DFT results

La2PAs (R-3m) by PET-OMat-S (machine-learned potential) → min. optical phonon freq. at Γ (imag. as negative) 91.41 1/cm
RePtFe2 (C2/m) by r2SCAN meta-GGA (remark: not the ground state; doubtful) → calculated bandgap 0.0 eV
Ag1 Al1 Cu2 S4 (I-42m, #121), aluminum-site nickel, 1-in-4 replacement by r2SCAN meta-GGA → substitution energy 2.3 eV
Fe1 In1 Zr2 (P4/mmm, #123), (1 1 0) surface, slab thickness = 6.7 Å by PBEsol+SOC → E_vac − E_F 4.0 eV
plattnerite (lead(IV) oxide), (1 1 0) surface, slab thickness = 3.5 Å by r2SCAN meta-GGA → surface formation energy 1.2 J/m²
As2 Mo3 P6 W1 (Cm, #8), phosphorus-site oxygen (site 2 of 6), 1-in-18 replacement by BEEF-vdW → mean density of states in a window of roughly ±0.4 eV centred on E_F 0.267 states/eV per atom
B2 CaPd, (1 1 0) surface, slab thickness = 12.3 Å by r2SCAN meta-GGA → surface formation energy 0.8 J/m²
K3OBr (P4/mbm), (101) surface, 10.6 Å film by SevenNet-0 (machine-learned potential) → surface formation energy 0.2 J/m²
vacancy-ordered double perovskite cesium hexachlorozirconate, (1 1 1) surface, slab thickness = 12.0 Å by HSEsol → CBM depth below vacuum 2.7 eV
Ca3 Ir2 Si4 (C2/m, #12), neutral iridium on the calcium site (15-fold site), 27-atom host supercell by TASK → mean density of states in a window of roughly ±0.4 eV centred on E_F 0.329 states/eV per atom
Rh2CuAgAl8 (P-1), neutral O interstitial, 24-atom cell, from the pure elements by DFT (PBEsol) → formation enthalpy -2.9 eV
Ge1 Mn1 Sc1 (P-62m, #189), (10-10) surface, slab thickness = 5.6 Å by r2SCAN meta-GGA → mean density of states in a window of roughly ±0.2 eV centred on E_F 0.704 states/eV per atom, spin polarization ratio near the Fermi energy -7.58 %, maximum spin magnetic moment on a single atom 4.170 Bohr magnetons
Sc3GeN2 (P63/mmc), neutral Sc vacancy (6-fold site), 36-atom cell by r2SCAN meta-GGA → mean outward relaxation of the nearest neighbours around the defect 0.165 Å, maximum change in position of a host atom 0.167 Å
In1 Ni5 P1 (P4/mmm, #123) by vdW-DF-cx → mean density of states in a window of roughly ±0.4 eV centred on E_F 0.429 states/eV per atom
technetium tribromide (Pmmn, #59), neutral missing technetium atom, 32-atom host supercell by HSE06 hybrid DFT (remark: doubtful: the run may have ended in a false, metastable or unconverged electronic or spin state) → mean density of states in a window of roughly ±0.4 eV centred on E_F 0.564 states/eV per atom
Ge4 Si1 (C2/m, #12), (1 0 0) surface, 17.2 Å thick hydrogen-passivated film by DFT (PBEsol) → surface energy referenced to the bulk and molecular H2 0.474 J/m²
Fe1 Na1 P1 (P4/nmm, #129), (1 0 1) surface, slab thickness = 9.8 Å by WC (remark: doubtful: it includes the strain energy of another functional's geometry) → surface formation energy 1.6 J/m²
Ag1 Au1 Mg2 (Fm-3m, #225), (1 1 0) surface, slab thickness = 6.9 Å by r2SCAN meta-GGA (remark: doubtful) → mean density of states in a window of roughly ±0.2 eV centred on E_F 0.380 states/eV per atom
Al2 Ni1 Sr1 (Cmcm, #63), aluminum-site tin, 1-in-16 replacement by HSE06 hybrid DFT → mean density of states in a window of roughly ±0.4 eV centred on E_F 0.385 states/eV per atom
In1 Lu2 Ni2, (100) surface slab, ≈7 Å thick, Lu → La substitution at the outermost Lu sites by DFT (PBEsol) → E_vac − E_F 2.5 eV
ScTl2SbTe4 (P2/m), Cd substituting for Tl (site 1 of 2), 1 in 8 by r²SCAN+rVV10 → substitution energy 0.7 eV
Al3 Ga7 (C2/m, #12), (1 0 0) surface, slab thickness = 22.2 Å by r2SCAN meta-GGA → surface formation energy 0.7 J/m²
N3 Nb1 Ta1 V1 (P3m1, #156), nitrogen-site carbon (next to 3 Nb and 3 Ta), 16.7% C doping by r2SCAN meta-GGA → a-axis lattice constant 2.907 Å, unit-cell parameter c 8.392 Å, mean distance between the dopant and its 6 nearest neighbours 2.206 Å, volume change per atom 0.980 %
Br2 Ca1 H4 O2 (C2/m, #12) by DFT (PBEsol) → a-axis lattice constant 9.380 Å, unit cell dimension b 9.065 Å, unit-cell parameter c 4.227 Å, crystal density 2.353 g/cm^3, mean NN distance 1.423 Å, conventional-cell β 112.1 °